Calculated properties

According to ωB97M-V//ωB97X-D3(BJ), the gas-phase reaction Ru(cyclo[CHCHCHCHN])(EtCp) + SiH(OSiH3)3 → RuH(cyclo[CHCHCHCHN]) + Si(OSiH3)3(cyclo[C(CH2CH3)CHCHCHCH]) (second reactant: a molecular model of a hydride; surface modeled: silica) (remark: not checked against measurements) has a transition-state enthalpy at 298 K (relative to the separated reactants, singlet path, step 1 of 2) of 79.9 kJ/mol.

According to r2SCAN+rVV10, CO(ads) on bare β-phase Si3N4(10-10) (associative (non-dissociative) adsorption at 0.76 nm⁻²) (remark: a bond of the surface opens) has a shortest bond from adsorbate C to surface N of 1.44 Å and a largest change in C-O bond length on adsorption of 0.063 Å.

According to transition-state theory on PBEsol with r2SCAN+rVV10's prefactor, a single Y adatom on W(110) (remark: the same calculation in r2SCAN+rVV10 missed its lab check on barriers) has a rate per path of hopping in the easiest direction (25 °C) of 1.4e+07 s⁻¹, a rate per path of hopping in the easiest direction (100 °C) of 1.4e+08 s⁻¹, a rate per path of hopping in the easiest direction (250 °C) of 2.1e+09 s⁻¹ and a rate per path of hopping in the easiest direction (400 °C) of 9.5e+09 s⁻¹.

At the LAK on r2SCAN geometries level, a Zn atom (bonded to 4 O; 3.85 Å from the defect) at an O vacancy holding one H (charge +1; as H on metal; the missing O was bonded to 1 Ga and 2 Zn; nearest metals Ga at 1.7 Å, Zn at 1.9 Å, Zn at 2.1 Å, Ga at 3.2 Å and Zn at 3.2 Å) in amorphous Ga-Zn-O with Ga:Zn = 1:5 (remark: such values missed their lab check; a learned potential made the glass) shows a quadrupole coupling C_Q of ⁶⁷Zn of 25.7 MHz.

At the level of a mean-field microkinetic model on rev-vdW-DF2 (worse than guessing on published processes), TiSi growth by thermal ALD from sequential pulses of TiBr4 and SiH3CH3 on Si-terminated TiSi(210) (indexed with b < c < a) (doses: 10 Pa for 2 s then 100 Pa for 10 s, with 5 s purges) (remark: this model missed its lab check; saturation is unsure, as dense layers rebuild the surface; no growth of TiSi, with solid C favoured; that may be false, as this functional puts deposition too far uphill) shows a net Si growth per cycle (400 °C) of 0.00 atoms/nm² and a net Ti growth per cycle (400 °C) of 0.00 atoms/nm².

According to HSE06 (relaxed in HSE06), F on O's site in amorphous In-Ga-Zn oxide (In:Ga:Zn = 1:4:1) (at an O site originally bonded to Ga at 1.85 Å, Ga at 1.90 Å, Ga at 2.13 Å, Zn at 2.20 Å) (remark: a learned potential made the glass; not checked against measurements; one site in one model) has a Fermi level, counted upwards from the conduction band minimum, at which the ion takes two electrons and parts into a neutral O vacancy and a distant ion (charge +1) of 0.43 eV.

At the ωB97M-V/SMD//B3LYP-D4 level, the aqueous cleavage of the W-N bond of WO2(OH)-NHWO2OH (a cluster model of the oxidised surface of a nitride of W) by HCl (3 further explicit waters, etchant at 1 mol/L, its parts already together, a path on which the metal first binds the new group) (remark: this method missed its lab check; the metal has fewer neighbors than in many solids, so may react far more easily than its film; the metal may hold too few waters; ωB97M-V's barriers on metals are below measured ones; forms with a further bridge, which can be much lower, were left out) shows a gas-phase electronic part of the Gibbs energy barrier at 25 °C of -10.6 kJ/mol, a continuum solvation part of the Gibbs energy barrier at 25 °C of 41.7 kJ/mol, a zero-point part of the Gibbs energy barrier at 25 °C of -4.2 kJ/mol, a thermal enthalpy part of the Gibbs energy barrier at 25 °C of -2.6 kJ/mol and an entropic (-TΔS) part of the Gibbs energy barrier at 25 °C of 5.1 kJ/mol.

At the transition-state theory on PBEsol level, an isolated Mg adatom on the bare GaN(10-10) surface (remark: the same calculation in r2SCAN+rVV10 missed its lab check on barriers; the adatom is metastable, as it's lower once it enters or rearranges the surface; the prefactor is assumed, and may be tenfold off) shows a rate per path of hopping in the second easiest direction (25 °C) of 9.5e-07 s⁻¹, a rate per path of hopping in the second easiest direction (100 °C) of 0.0072 s⁻¹, a rate per path of hopping in the second easiest direction (250 °C) of 210 s⁻¹ and a rate per path of hopping in the second easiest direction (400 °C) of 65000 s⁻¹.

At the ωB97M-V/SMD//B3LYP-D4 level, the first intermediate in the aqueous cleavage of the Si-O bond of SiF3-OZr(OH)3 (a cluster model of a silicate of Zr) by acid hydrolysis with H3O⁺ (3 further explicit waters, etchant at 1 mol/L, associative path; at this point: adduct) shows a Si-O Wiberg bond order (bond to the leaving group) of 0.71, an intrinsic atomic orbital charge on the central Si of 1.99 e and an intrinsic atomic orbital charge on the leaving O of -0.88 e.

At the harmonic transition-state theory on RPBE//rev-vdW-DF2 level, HI* → H* + I* bond scission on Si-terminated NbSi2 (10-12) pre-covered with 5.2 I nm⁻² (cell cross-section 1.53 nm^2) (remark: the surface itself rearranges; the saddle is mainly another motion than the bond's breaking) shows a log10 of the forward rate constant in s⁻¹ (200 °C) of 10.1, a log10 of the forward rate constant in s⁻¹ (300 °C) of 10.5, a log10 of the forward rate constant in s⁻¹ (400 °C) of 10.8 and a log10 of the backward rate constant in s⁻¹ (300 °C, per site at unit coverages) of 1.7.

At the r2SCAN+rVV10 level, the etch step (*O)2SiF2 + HF(g) → (*O)SiF3 + *OH (HF breaking the Si-O back bond; once the site has reacted with 1 HF) on α-quartz SiO2(10-10) with 7.6 vicinal silanols per nm² (supercell cross-section 1.31 nm²) shows a Si-F distance at the transition state (a bond that the reaction forms) of 1.97 Å, a O-H distance at the transition state (a bond that the reaction forms) of 1.13 Å, a F-H distance at the transition state (a bond that the reaction breaks) of 1.23 Å, a Si-O distance at the transition state (a bond that the reaction breaks) of 1.73 Å and a lower bound on the transition state's imaginary frequency of 561 cm-1.

According to r²SCAN, a Zn atom (neighbours O at 1.87, 1.91 and 1.93 Å; nearest metal In at 3.05 Å; 1.96 Å from the defect) at an O vacancy with one H 4.2 Å away (charge 0; as H on metal; the missing O was bonded to 1 In and 2 Ga; the metals nearest to the vacant site are In at 1.9 Å, Zn at 2.0 Å, In at 2.4 Å, In at 2.5 Å and Ga at 3.4 Å) in amorphous In-Ga-Zn-O (In:Ga:Zn = 4:1:1) (remark: not checked against measurements; a learned potential made the glass; the structure isn't a minimum in HSE06; the isotropic part lacks core polarization; this form is never the stable one in HSE06) has an isotropic ⁶⁷Zn hyperfine coupling of 7.4 MHz, a principal ⁶⁷Zn hyperfine value (smallest in size) of 0.7 MHz, a principal ⁶⁷Zn hyperfine value (middle in size) of 3.2 MHz and a principal ⁶⁷Zn hyperfine value (largest in size) of 18.3 MHz.

According to LAK ΔSCF on r2SCAN geometries, a Zn atom (neighbours O at 1.93, 1.99 and 2.02 Å; H at 1.68 Å; nearest metal In at 3.09 Å; 1.68 Å from the defect) at an O vacancy holding one H (charge -1; as H on metal; the missing O was bonded to 2 In and 2 Zn; nearest metals Zn at 1.9 Å, In at 2.1 Å, Zn at 2.7 Å, In at 3.0 Å and Ga at 3.2 Å) in amorphous In-Ga-Zn oxide (In:Ga:Zn = 1:1:2) (remark: not checked against measurements; a learned potential made the glass; metals trap two of the electrons, and in HSE06 such forms are almost never as stable as charge +1; without the cell's charged background, about 0.2 eV higher per unit of positive charge) has a core-level Zn 2p binding-energy shift (relative to its element's mean in the defect-free film) of 0.51 eV.

At the rev-vdW-DF2 level, *MoO2Cl2 → *MoO2Cl + *Cl on CO*-precovered Mo(110), 7.1 CO* nm⁻² (cell cross-section 1.12 nm^2) shows a Mo-Cl distance in the transition state (breaking bond) of 3.40 Å, a magnitude of the transition state's imaginary frequency (rigid slab) of 54 cm-1, a net Bader charge on the adsorbate in the transition state of -2.08 e and a zero-point correction to the forward barrier of -0.01 eV.

According to r2SCAN ΔSCF on r2SCAN+rVV10 geometries, an Al atom (in AlClHO; bonded to O and Cl, and to 2 O of the surface) of the adsorbed product of the step O-AlCl2* + H2O → O-AlCl(OH)* + HCl (earlier: AlCl3 monomer binds at O-H and loses Cl as HCl) on hydroxylated hexagonal La2O3(0001), with 10.0 OH per nm² (coverage 0.83 per nm²) (remark: not checked against measurements; one of several forms of this termination; the surface is metastable, as it has a lower form; the product may have lower forms) has an initial-state part of the Al 2p3/2 shift (relative to Al bonded to 3 Cl in gaseous AlCl3) of -4.20 eV.

At the HSE06 on r2SCAN geometries level, a Zn atom (bonded to 3 O and 1 H; to 4 O without the defect; 1.62 Å from the defect) at an O vacancy holding two H (charge 0; as two H on metals; the missing O was bonded to 1 In and 2 Zn; nearest metals Zn at 2.0 Å, In at 2.1 Å, Zn at 2.3 Å, In at 3.4 Å and In at 3.4 Å) in amorphous In-Zn-O with In:Zn = 2:1 (remark: such values missed their lab check; a learned potential made the glass) shows a quadrupole coupling C_Q of ⁶⁷Zn of 25.2 MHz.